formula, space group, case, theory, result
Ti₂CN, I4₁/amd, "Crᵢ migration, atomically ordered alloy", r2SCAN, Bader charge of Cr (in the lowest state) 0.82 e; magnetic moment of Cr (in the lowest state) 0 μB; relaxation volume (in the lowest state) 17.5 Å³; shortest Cr-N distance (in the lowest state) 1.82 Å; shortest Cr-C distance (in the lowest state) 1.83 Å; shortest Cr-Ti distance (in the lowest state) 1.90 Å
Os, P63/mmc, "Cr migration by the vacancy mechanism, on Os's site, paired with a vacancy of Os", r2SCAN, Bader charge of Cr (in the lowest state) 0.95 e; magnetic moment of Cr (in the lowest state) 1.45 μB; relaxation volume (in the lowest state) -5.8 Å³; shortest Cr-Os distance (in the lowest state) 2.65 Å
Nb2N, P-31m, Cr migration by the interstitial mechanism, r2SCAN, Bader charge of Cr (at the transition state) -0.09 e; magnetic moment of Cr (at the transition state) 0 μB; relaxation volume (at the transition state) 12.8 Å³; shortest Cr-Nb distance (at the transition state) 2.05 Å; shortest Cr-N distance (at the transition state) 2.15 Å
titanium disilicide, Cmcm, "chromium diffusion by exchange with a vacancy, on the Ti site, paired with a V_Ti, axes a < c < b", r2SCAN, Bader charge of Cr (at the transition state) 0.60 e; magnetic moment of Cr (at the transition state) 1.91 μB; relaxation volume (at the transition state) 0.6 Å³; shortest Cr-Si distance (at the transition state) 2.49 Å; shortest Cr-Ti distance (at the transition state) 3.03 Å
Ta₄N₃, I4/mmm, "Crᵢ migration, ordered-vacancy NaCl-type structure", r2SCAN, Bader charge of Cr (at the transition state) 0.26 e; magnetic moment of Cr (at the transition state) 0 μB; relaxation volume (at the transition state) 19.8 Å³; shortest Cr-N distance (at the transition state) 1.82 Å; shortest Cr-Ta distance (at the transition state) 2.07 Å
vanadium nitride, P6̄m2, Crᵢ migration, r2SCAN, Bader charge of Cr (at the transition state) 0.81 e; magnetic moment of Cr (at the transition state) 0.37 μB; relaxation volume (at the transition state) 17.4 Å³; shortest Cr-N distance (at the transition state) 1.75 Å; shortest Cr-V distance (at the transition state) 1.76 Å